First-principles data

## amorphous SiO2 slab with 2.1 –OSiMe3/nm² and 2.1 OH/nm² on its surface, surface C atom (bonded to 3 H, and to C of the adsorbate; 0.2 Å above the adsorbate-free surface's top heavy atom) beside reacted MeCHO (turned into C3H7O (with CH3 from the slab, on Si)), adsorbed at an areal density of 0.69/nm²
r2SCAN on r2SCAN+rVV10 geometries results
remark: one small patch, and a learned potential made the glass; the surface is metastable, as it has a lower form; other products may be lower
Bader charge of C (ground state): 0.10 e
Bader charge of C (with the core hole, counting its charge): -1.12 e

## Cl-terminated Si(100)-(2×1) (one Cl per dimer atom), C atom (in C2H2; bonded to H and C, and to Cl of the surface) of reacted C2H2 (turned into C2H2Cl (with Cl from the slab, on Si)), adsorbed at an areal density of 0.85/nm²
r2SCAN on r2SCAN+rVV10 geometries results
remark: other products may be lower; less sure, as electrons probably drifted into a level that the hole pulls down
Bader charge of C (with the core hole, counting its charge): -0.96 e
adsorbate's gain of Bader electrons with the core hole (which overstates the charge transfer): 0.83

## palladium silicide in #189, C bound to the Pd vacancy, most favorable of the nonequivalent Pd sites, C surrounded by 2 Si and 2 Pd atoms
r2SCAN results
Bader charge of C: -1.59 e
Bader volume of C: 12.9 Å³

## amorphous HfO2 surface with F at an areal density of 6.7 atoms/nm², C atom (bonded to 3 H and C; one of 2 alike) of intact adsorbed acetylacetone (enol), adsorbed at an areal density of 0.84/nm²
r2SCAN on r2SCAN+rVV10 geometries results
remark: one small patch, and a learned potential made the glass; the surface is metastable, as it has a lower form
Bader charge of C (ground state): 0.02 e
Bader charge of C (with the core hole, counting its charge): -1.16 e
adsorbate's gain of Bader electrons with the core hole (which overstates the charge transfer): 0.08
range of the initial-state C 1s shifts over the like atoms (highest less lowest): 0.11 eV

## Mo3Al in #223, C bound to the Mo vacancy, C coordination: 4 Mo + 2 Al
r2SCAN results
Bader charge of C: -1.60 e
Bader volume of C: 13.0 Å³

## OH-terminated amorphous Al2O3 (7.2 OH nm⁻²), C atom (bonded to 3 H and N; one of 8 alike) of intact adsorbed Zr(NMe2)4, adsorbed at an areal density of 0.45/nm²
r2SCAN on r2SCAN+rVV10 geometries results
remark: one small patch, and a learned potential made the glass; the surface is metastable, as it has a lower form; at best metastable, as a reacted form is lower
Bader charge of C (ground state): 0.31 e
Bader charge of C (with the core hole, counting its charge): -0.79 e
adsorbate's gain of Bader electrons with the core hole (which overstates the charge transfer): 0.10
range of the initial-state C 1s shifts over the like atoms (highest less lowest): 0.55 eV

## bare Cu2O(111), C atom (bonded to O and 2 C) of intact adsorbed hexafluoroacetylacetone (enol), coverage 0.81 per nm²
r2SCAN on r2SCAN+rVV10 geometries results
remark: another termination may be more stable; the surface is metastable, as it has a lower form; includes a rearrangement of the slab; at best metastable, as a reacted form is lower
Bader charge of C (ground state): 0.92 e

## bare zinc-blende ZnS(110), C atom (bonded to 3 H and C; one of 2 alike) of intact adsorbed acetylacetone (enol), coverage 0.82 per nm²
r2SCAN on r2SCAN+rVV10 geometries results
Bader charge of C (ground state): -0.07 e
Bader charge of C (with the core hole, counting its charge): -1.14 e
adsorbate's gain of Bader electrons with the core hole (which overstates the charge transfer): 0.11
range of the initial-state C 1s shifts over the like atoms (highest less lowest): 0.21 eV

## OH-terminated amorphous InGaZnO4 (6.9 OH nm⁻²), C atom (bonded to 2 H, N and C; one of 4 alike) of intact adsorbed Hf(NEtMe)4, adsorbed at an areal density of 0.43/nm²
r2SCAN on r2SCAN+rVV10 geometries results
remark: one small patch, and a learned potential made the glass; the surface is metastable, as it has a lower form; at best metastable, as a reacted form is lower
Bader charge of C (ground state): 0.42 e
Bader charge of C (with the core hole, counting its charge): -0.73 e
adsorbate's gain of Bader electrons with the core hole (which overstates the charge transfer): 0.10
range of the initial-state C 1s shifts over the like atoms (highest less lowest): 0.30 eV

## Ru(0001), with a full layer of H in fcc hollows, C atom (in a molecule with no bond to the surface; bonded to H, 2 C and Hf; one of 5 alike) of intact adsorbed HfCp(NMe2)3, coverage 0.99 per nm²
r2SCAN on r2SCAN+rVV10 geometries results
remark: at best metastable, as a reacted form is lower
Bader charge of C (ground state): -0.21 e
range of the initial-state C 1s shifts over the like atoms (highest less lowest): 0.15 eV

## clean (0001) surface of cobalt, C atom (bonded to H and 2 C, and to 2 Co of the surface) of intact adsorbed benzotriazole, adsorbed at an areal density of 1.19/nm²
r2SCAN on r2SCAN+rVV10 geometries results
Bader charge of C (ground state): -0.14 e
Bader charge of C (with the core hole, counting its charge): -1.23 e
adsorbate's gain of Bader electrons with the core hole (which overstates the charge transfer): 0.88

## clean NiSi(010) (Pnma setting, b the shortest axis), C atom (bonded to 3 H and C; one of 3 alike) of intact adsorbed tBuOH, adsorbed at an areal density of 0.89/nm²
r2SCAN on r2SCAN+rVV10 geometries results
remark: the thin slab distorts; the surface is metastable, as it has a lower form; the hole is probably overscreened in this small cell
Bader charge of C (with the core hole, counting its charge): -1.12 e
adsorbate's gain of Bader electrons with the core hole (which overstates the charge transfer): 0.33